{"formula": "pair of neutral Sn and Cs atoms in vacuum", "case": "most stable electronic state found within the spin-unrestricted approach", "xc": "scalar-relativistic PBE0", "remark": "unlike r2SCAN's", "number of spin-up minus spin-down electrons with the atoms 0.7 Å apart": 3}
{"formula": "pair of neutral K and Ti atoms in vacuum", "case": "most stable electronic state found within the spin-unrestricted approach", "xc": "scalar-relativistic r²SCAN", "number of spin-up minus spin-down electrons with the atoms 0.5 Å apart": 1, "number of spin-up minus spin-down electrons with the atoms 0.6 Å apart": 1, "number of spin-up minus spin-down electrons with the atoms 0.7 Å apart": 1, "number of spin-up minus spin-down electrons with the atoms 0.8 Å apart": 3, "number of spin-up minus spin-down electrons with the atoms 0.9 Å apart": 3, "number of spin-up minus spin-down electrons with the atoms 1 Å apart": 5}
{"formula": "pair of neutral O and Ni atoms in vacuum", "case": "most stable electronic state found within the spin-unrestricted approach", "xc": "scalar-relativistic r²SCAN", "number of spin-up minus spin-down electrons with the atoms 0.125 Å apart": 0.00, "number of spin-up minus spin-down electrons with the atoms 0.15 Å apart": 0.00, "number of spin-up minus spin-down electrons with the atoms 0.2 Å apart": 0.00, "number of spin-up minus spin-down electrons with the atoms 0.25 Å apart": 0.00, "number of spin-up minus spin-down electrons with the atoms 0.3 Å apart": 0.00, "number of spin-up minus spin-down electrons with the atoms 0.35 Å apart": 0.00}
{"formula": "pair of neutral Ge and Rh atoms in vacuum", "case": "most stable electronic state found within the spin-unrestricted approach", "xc": "scalar-relativistic r²SCAN", "number of spin-up minus spin-down electrons with the atoms 0.3 Å apart": 1, "number of spin-up minus spin-down electrons with the atoms 0.35 Å apart": 1, "number of spin-up minus spin-down electrons with the atoms 0.4 Å apart": 1, "number of spin-up minus spin-down electrons with the atoms 0.45 Å apart": 1, "number of spin-up minus spin-down electrons with the atoms 0.5 Å apart": 3, "number of spin-up minus spin-down electrons with the atoms 0.6 Å apart": 1}
{"formula": "pair of neutral C and Ge atoms in vacuum", "case": "most stable electronic state found within the spin-unrestricted approach", "xc": "scalar-relativistic r²SCAN", "number of spin-up minus spin-down electrons with the atoms 1.5 Å apart": 2}
{"formula": "pair of neutral Li and Re atoms in vacuum", "case": "most stable electronic state found within the spin-unrestricted approach", "xc": "scalar-relativistic PBE0", "remark": "unlike r2SCAN's", "number of spin-up minus spin-down electrons with the atoms 0.3 Å apart": 2, "number of spin-up minus spin-down electrons with the atoms 0.35 Å apart": 2, "number of spin-up minus spin-down electrons with the atoms 0.4 Å apart": 2, "number of spin-up minus spin-down electrons with the atoms 0.45 Å apart": 2, "number of spin-up minus spin-down electrons with the atoms 0.7 Å apart": 2, "number of spin-up minus spin-down electrons with the atoms 0.8 Å apart": 2}
{"formula": "an isolated pair of neutral B and Rh atoms", "case": "lowest electronic state found, spin-unrestricted", "xc": "scalar-relativistic MP2", "remark": "unlike r2SCAN's", "number of spin-up minus spin-down electrons with the atoms 0.2 Å apart": 0.00, "number of spin-up minus spin-down electrons with the atoms 0.8 Å apart": 2}
{"formula": "pair of neutral V and Zn atoms in vacuum", "case": "most stable electronic state found within the spin-unrestricted approach", "xc": "scalar-relativistic LDA", "remark": "unlike r2SCAN's", "number of spin-up minus spin-down electrons with the atoms 1.1 Å apart": 3}
{"formula": "pair of neutral Se and Nb atoms in vacuum", "case": "most stable electronic state found within the spin-unrestricted approach", "xc": "scalar-relativistic LDA", "remark": "unlike r2SCAN's", "number of spin-up minus spin-down electrons with the atoms 1.2 Å apart": 1}
{"formula": "an isolated pair of neutral F and Ar atoms", "case": "lowest electronic state found, spin-unrestricted", "xc": "scalar-relativistic r²SCAN", "number of spin-up minus spin-down electrons with the atoms 1.5 Å apart": 1, "number of spin-up minus spin-down electrons with the atoms 1.6 Å apart": 1, "number of spin-up minus spin-down electrons with the atoms 1.8 Å apart": 1, "number of spin-up minus spin-down electrons with the atoms 2 Å apart": 1, "number of spin-up minus spin-down electrons with the atoms 2.2 Å apart": 1, "number of spin-up minus spin-down electrons with the atoms 2.4 Å apart": 1}
{"formula": "pair of neutral Li and Cr atoms in vacuum", "case": "most stable electronic state found within the spin-unrestricted approach", "xc": "scalar-relativistic r²SCAN", "number of spin-up minus spin-down electrons with the atoms 2.2 Å apart": 5}
{"formula": "an isolated pair of neutral Li and I atoms", "case": "lowest electronic state found, spin-unrestricted", "xc": "scalar-relativistic r²SCAN", "number of spin-up minus spin-down electrons with the atoms 0.1 Å apart": 2, "number of spin-up minus spin-down electrons with the atoms 0.125 Å apart": 2, "number of spin-up minus spin-down electrons with the atoms 0.2 Å apart": 0.00, "number of spin-up minus spin-down electrons with the atoms 0.25 Å apart": 0.00, "number of spin-up minus spin-down electrons with the atoms 0.3 Å apart": 0.00, "number of spin-up minus spin-down electrons with the atoms 0.35 Å apart": 0.00}
{"formula": "pair of neutral Ne and V atoms in vacuum", "case": "most stable electronic state found within the spin-unrestricted approach", "xc": "scalar-relativistic Hartree-Fock", "remark": "unlike r2SCAN's", "number of spin-up minus spin-down electrons with the atoms 1.4 Å apart": 3, "number of spin-up minus spin-down electrons with the atoms 1.5 Å apart": 3, "number of spin-up minus spin-down electrons with the atoms 1.6 Å apart": 3, "number of spin-up minus spin-down electrons with the atoms 1.8 Å apart": 3, "number of spin-up minus spin-down electrons with the atoms 2 Å apart": 3, "number of spin-up minus spin-down electrons with the atoms 2.2 Å apart": 3}
{"formula": "pair of neutral Cu and Ga atoms in vacuum", "case": "most stable electronic state found within the spin-unrestricted approach", "xc": "scalar-relativistic LDA", "remark": "unlike r2SCAN's", "number of spin-up minus spin-down electrons with the atoms 0.45 Å apart": 0.00, "number of spin-up minus spin-down electrons with the atoms 1.3 Å apart": 0.00}
{"formula": "pair of neutral Zn and Ir atoms in vacuum", "case": "most stable electronic state found within the spin-unrestricted approach", "xc": "scalar-relativistic r²SCAN", "number of spin-up minus spin-down electrons with the atoms 1.4 Å apart": 1, "number of spin-up minus spin-down electrons with the atoms 1.5 Å apart": 1, "number of spin-up minus spin-down electrons with the atoms 1.6 Å apart": 1, "number of spin-up minus spin-down electrons with the atoms 1.8 Å apart": 1, "number of spin-up minus spin-down electrons with the atoms 2 Å apart": 3, "number of spin-up minus spin-down electrons with the atoms 2.2 Å apart": 3}
{"formula": "pair of neutral Li and O atoms in vacuum", "case": "most stable electronic state found within the spin-unrestricted approach", "xc": "scalar-relativistic r²SCAN", "number of spin-up minus spin-down electrons with the atoms 0.25 Å apart": 1, "number of spin-up minus spin-down electrons with the atoms 0.3 Å apart": 1, "number of spin-up minus spin-down electrons with the atoms 0.35 Å apart": 1, "number of spin-up minus spin-down electrons with the atoms 0.4 Å apart": 1, "number of spin-up minus spin-down electrons with the atoms 0.45 Å apart": 1, "number of spin-up minus spin-down electrons with the atoms 0.5 Å apart": 1}
{"formula": "pair of neutral Fe and Ga atoms in vacuum", "case": "most stable electronic state found within the spin-unrestricted approach", "xc": "scalar-relativistic r²SCAN", "remark": "spin-contaminated, so the true ground state's may differ", "number of spin-up minus spin-down electrons with the atoms 1.8 Å apart": 3, "number of spin-up minus spin-down electrons with the atoms 2 Å apart": 3, "number of spin-up minus spin-down electrons with the atoms 2.2 Å apart": 3}
{"formula": "pair of neutral Se and Rh atoms in vacuum", "case": "most stable electronic state found within the spin-unrestricted approach", "xc": "scalar-relativistic ωB97M-V", "remark": "unlike r2SCAN's", "number of spin-up minus spin-down electrons with the atoms 1 Å apart": 1, "number of spin-up minus spin-down electrons with the atoms 1.6 Å apart": 3}
{"formula": "pair of neutral Ag and Sb atoms in vacuum", "case": "most stable electronic state found within the spin-unrestricted approach", "xc": "scalar-relativistic LDA", "remark": "unlike r2SCAN's", "number of spin-up minus spin-down electrons with the atoms 0.5 Å apart": 2}
{"formula": "pair of neutral K and Ca atoms in vacuum", "case": "most stable electronic state found within the spin-unrestricted approach", "xc": "scalar-relativistic r²SCAN", "number of spin-up minus spin-down electrons with the atoms 0.2 Å apart": 3, "number of spin-up minus spin-down electrons with the atoms 0.25 Å apart": 3, "number of spin-up minus spin-down electrons with the atoms 0.3 Å apart": 1, "number of spin-up minus spin-down electrons with the atoms 0.35 Å apart": 1, "number of spin-up minus spin-down electrons with the atoms 0.4 Å apart": 1, "number of spin-up minus spin-down electrons with the atoms 0.5 Å apart": 3}
{"formula": "pair of neutral Na and Ba atoms in vacuum", "case": "most stable electronic state found within the spin-unrestricted approach", "xc": "scalar-relativistic r²SCAN", "remark": "spin-contaminated, so the true ground state's may differ", "number of spin-up minus spin-down electrons with the atoms 1.6 Å apart": 1, "number of spin-up minus spin-down electrons with the atoms 1.8 Å apart": 1, "number of spin-up minus spin-down electrons with the atoms 2 Å apart": 1, "number of spin-up minus spin-down electrons with the atoms 2.2 Å apart": 1, "number of spin-up minus spin-down electrons with the atoms 2.4 Å apart": 1, "number of spin-up minus spin-down electrons with the atoms 2.6 Å apart": 1}
{"formula": "pair of neutral I and Cs atoms in vacuum", "case": "most stable electronic state found within the spin-unrestricted approach", "xc": "scalar-relativistic Hartree-Fock", "remark": "unlike r2SCAN's", "number of spin-up minus spin-down electrons with the atoms 0.6 Å apart": 4, "number of spin-up minus spin-down electrons with the atoms 0.8 Å apart": 6}
{"formula": "an isolated pair of neutral O and Hg atoms", "case": "lowest electronic state found, spin-unrestricted", "xc": "scalar-relativistic r²SCAN", "number of spin-up minus spin-down electrons with the atoms 1.1 Å apart": 0.00, "number of spin-up minus spin-down electrons with the atoms 1.2 Å apart": 0.00, "number of spin-up minus spin-down electrons with the atoms 1.3 Å apart": 0.00, "number of spin-up minus spin-down electrons with the atoms 1.4 Å apart": 0.00, "number of spin-up minus spin-down electrons with the atoms 1.5 Å apart": 0.00, "number of spin-up minus spin-down electrons with the atoms 1.6 Å apart": 0.00}
{"formula": "pair of neutral Os and Bi atoms in vacuum", "case": "most stable electronic state found within the spin-unrestricted approach", "xc": "scalar-relativistic ωB97M-V", "remark": "unlike r2SCAN's", "number of spin-up minus spin-down electrons with the atoms 0.45 Å apart": 3}
{"formula": "pair of neutral K and Mn atoms in vacuum", "case": "most stable electronic state found within the spin-unrestricted approach", "xc": "scalar-relativistic r²SCAN", "remark": "spin-contaminated, so the true ground state's may differ", "number of spin-up minus spin-down electrons with the atoms 1.2 Å apart": 0.00, "number of spin-up minus spin-down electrons with the atoms 1.3 Å apart": 0.00, "number of spin-up minus spin-down electrons with the atoms 1.4 Å apart": 0.00, "number of spin-up minus spin-down electrons with the atoms 2 Å apart": 4, "number of spin-up minus spin-down electrons with the atoms 2.2 Å apart": 4, "number of spin-up minus spin-down electrons with the atoms 2.4 Å apart": 4}
{"formula": "pair of neutral Li and Ag atoms in vacuum", "case": "most stable electronic state found within the spin-unrestricted approach", "xc": "scalar-relativistic r²SCAN", "number of spin-up minus spin-down electrons with the atoms 0.35 Å apart": 0.00, "number of spin-up minus spin-down electrons with the atoms 0.4 Å apart": 0.00, "number of spin-up minus spin-down electrons with the atoms 0.45 Å apart": 0.00, "number of spin-up minus spin-down electrons with the atoms 0.5 Å apart": 0.00, "number of spin-up minus spin-down electrons with the atoms 0.6 Å apart": 0.00, "number of spin-up minus spin-down electrons with the atoms 0.7 Å apart": 0.00}
{"formula": "isolated atom of lithium", "case": "lowest-energy spin-unrestricted solution found", "xc": "scalar-relativistic r²SCAN", "net number of unpaired spins": 1, "highest occupied orbital energy [eV]": -3.26}
{"formula": "pair of neutral Zr and Cs atoms in vacuum", "case": "most stable electronic state found within the spin-unrestricted approach", "xc": "scalar-relativistic MP2", "remark": "unlike r2SCAN's", "number of spin-up minus spin-down electrons with the atoms 1.3 Å apart": 1, "number of spin-up minus spin-down electrons with the atoms 1.4 Å apart": 3, "number of spin-up minus spin-down electrons with the atoms 1.5 Å apart": 3, "number of spin-up minus spin-down electrons with the atoms 1.6 Å apart": 3, "number of spin-up minus spin-down electrons with the atoms 2.8 Å apart": 3}
{"formula": "pair of neutral O and Cr atoms in vacuum", "case": "most stable electronic state found within the spin-unrestricted approach", "xc": "scalar-relativistic r²SCAN", "number of spin-up minus spin-down electrons with the atoms 0.125 Å apart": 2, "number of spin-up minus spin-down electrons with the atoms 0.15 Å apart": 2, "number of spin-up minus spin-down electrons with the atoms 0.2 Å apart": 0.00, "number of spin-up minus spin-down electrons with the atoms 0.25 Å apart": 0.00, "number of spin-up minus spin-down electrons with the atoms 0.3 Å apart": 0.00, "number of spin-up minus spin-down electrons with the atoms 0.35 Å apart": 0.00}
{"formula": "pair of neutral H and Zr atoms in vacuum", "case": "most stable electronic state found within the spin-unrestricted approach", "xc": "scalar-relativistic MP2", "remark": "unlike r2SCAN's", "number of spin-up minus spin-down electrons with the atoms 0.35 Å apart": 3, "number of spin-up minus spin-down electrons with the atoms 0.4 Å apart": 3, "number of spin-up minus spin-down electrons with the atoms 0.6 Å apart": 1, "number of spin-up minus spin-down electrons with the atoms 0.7 Å apart": 1, "number of spin-up minus spin-down electrons with the atoms 1.2 Å apart": 1, "number of spin-up minus spin-down electrons with the atoms 1.3 Å apart": 1}
{"formula": "pair of neutral Cd and Re atoms in vacuum", "case": "most stable electronic state found within the spin-unrestricted approach", "xc": "scalar-relativistic Hartree-Fock", "remark": "unlike r2SCAN's", "number of spin-up minus spin-down electrons with the atoms 1.6 Å apart": 5, "number of spin-up minus spin-down electrons with the atoms 1.8 Å apart": 5, "number of spin-up minus spin-down electrons with the atoms 2.2 Å apart": 7, "number of spin-up minus spin-down electrons with the atoms 2.4 Å apart": 7}
{"formula": "pair of neutral H and Ta atoms in vacuum", "case": "most stable electronic state found within the spin-unrestricted approach", "xc": "scalar-relativistic LDA", "remark": "unlike r2SCAN's", "number of spin-up minus spin-down electrons with the atoms 0.35 Å apart": 4, "number of spin-up minus spin-down electrons with the atoms 0.4 Å apart": 4, "number of spin-up minus spin-down electrons with the atoms 0.9 Å apart": 2, "number of spin-up minus spin-down electrons with the atoms 1 Å apart": 2, "number of spin-up minus spin-down electrons with the atoms 1.1 Å apart": 2, "number of spin-up minus spin-down electrons with the atoms 1.2 Å apart": 2}